{"formula": "Ba5SnS6", "sg": "C2/m", "case": "(010) face, 13.3 Å thick film", "xc": "r²SCAN", "electron affinity (EA) [eV]": 0.9}
{"formula": "Ag7In2Ga2Sn", "sg": "Cmmm", "case": "Pt_Ag defect (next to 8 Ag and 4 Sn), on 1 of 14 sublattice sites", "xc": "PBEsol", "density of states N(E) averaged over approximately EF ± 0.4 eV [states/eV per atom]": 0.311}
{"formula": "ZrMnP", "sg": "Pnma", "case": "Hf_Zr defect, Hf doping level: 25%", "xc": "PBEsol", "lattice parameter a [angstrom]": 6.353, "b [angstrom]": 3.592, "length of lattice vector c [angstrom]": 7.385, "average nearest-neighbor distance at the 15-coordinate dopant site [angstrom]": 2.917, "relative change in volume per atom [%]": -0.629}
{"formula": "Mg2HgZnS4", "sg": "I-42m", "case": "Au_Zn defect, on 1 of 5 sublattice sites", "xc": "TPSS", "net spin magnetisation per cell [μ_B]": 0.999, "maximum local spin moment [μ_B]": 0.262}
{"formula": "TaW2Mo5", "sg": "I4/mmm", "case": "vanadium-on-W substitution, on 1 of 8 sublattice sites", "xc": "HSE06", "substitution energy [eV]": -0.3}
{"formula": "β-Mn-type Mo3Al2C", "case": "Ge_C defect, on 1 of 4 sublattice sites", "xc": "MS0", "remark": "doubtful: it includes the strain energy of another functional's geometry", "substitution energy [eV]": 1.4}
{"formula": "Cu4Hg2Si2Te7S", "sg": "P1", "xc": "PET-MAD-S 1.6+D3(BJ) (machine-learned potential)", "heat of formation [eV atom⁻¹]": -0.2}
{"formula": "NaGaO2", "sg": "Pna21", "case": "(010) surface, 10.8 Å film", "xc": "HSE06", "valence band maximum below the vacuum level [eV]": 6.8}